DFT results

We ran r2SCAN meta-GGA on Gd3Mg3HgGa2 (space group P-62m) and found that its N(E$_F$) with SOC is 0.36 per eV per atom.
When Ca5AgSn4 (space group P4/mmm) is calculated with r2SCAN meta-GGA, the N(E$_F$) with SOC is 0.35 per eV per atom.
We ran r2SCAN meta-GGA on MgZr2Au2 (space group P4/mbm) and found that its N(E$_F$) with SOC is 0.65 per eV per atom.
We ran r2SCAN+rVV10 on TeSe (space group Fm$\bar{3}$m) and found that its N(E$_F$) with SOC is 0.52 per eV per atom.
When TbOs2 (space group P63/mmc) is calculated with r2SCAN meta-GGA, the N(E$_F$) with SOC is 0.94 per eV per atom.
We ran r2SCAN+rVV10 on ScGeTe$_3$ (space group P2$_1$/m) and found that its N(E$_F$) with SOC is 0.51 per eV per atom.
When Tl3AgMn2Br9 (space group P-3m1) is calculated with r2SCAN+U+rVV10, the N(E$_F$) with SOC is 0.12 per eV per atom.
When intermetallic Hf$_2$MnPt (space group P4/mmm) is calculated with r2SCAN meta-GGA, the N(E$_F$) with SOC is 0.82 per eV per atom and the cohesive energy with SOC is 5.65 eV/atom.